Computed values

HISS run on hexagonal Hf4BiAsP2 [P-6m2], (11-20) surface plane, 9.3 Å thin film finished: vacuum work function = 4.04 eV